Calculated properties

Task: estimate the r2SCAN+rVV10 result for the reaction O-H* + O-HfBr3* → (O)2HfBr2* + HBr (later ligand exchange; following O-H* + HfBr4 → O-HfBr3* + HBr; the grafted Hf is bonded to one O and one OH of the surface) on amorphous SiO2 with 4.1 OH per nm² (1.45 nm² cell) (remark: one patch of a glass that a learned potential made).
Answer: H-Br distance at the transition state (a bond that the reaction forms) 1.56 Å, O-H distance at the transition state (a bond that the reaction breaks) 1.42 Å, Hf-Br distance at the transition state (a bond that the reaction breaks) 2.97 Å and lower bound on the transition state's imaginary frequency 316 cm-1

Task: estimate the LAK on r2SCAN geometries result for a Zn atom (bonded to 4 O; 3.28 Å from the defect) at an O vacancy holding two H (charge +2; as one H on metal and a hydroxyl; the missing O was bonded to 2 In and 1 Zn; nearest metals In at 2.1 Å, Zn at 2.1 Å, In at 2.2 Å, Ga at 2.9 Å and Zn at 3.4 Å) in a-InGaZnO4 obtained at a quenching rate of 3 K ps⁻¹ (remark: such values missed their lab check; a learned potential made the glass; the sign means little, as η is near 1).
Answer: quadrupole coupling C_Q of ⁶⁷Zn -21.1 MHz